Computed values

## am-InGaZnO₄, O atom (bonded to 3 In and 1 Ga; 3.31 Å from the defect) at interstitial H (charge -1; as a hydroxyl; nearest metals Zn at 2.1 Å, Ga at 2.4 Å, In at 2.5 Å, Zn at 2.6 Å and Zn at 2.7 Å)
r2SCAN results
remark: such values missed their lab check; a learned potential made the glass; metals trap two of the electrons, and in HSE06 such forms are almost never as stable as charge +1; includes a lasting rearrangement of the glass
quadrupole coupling C_Q of ¹⁷O: 1.44 MHz
field-gradient asymmetry η: 0.29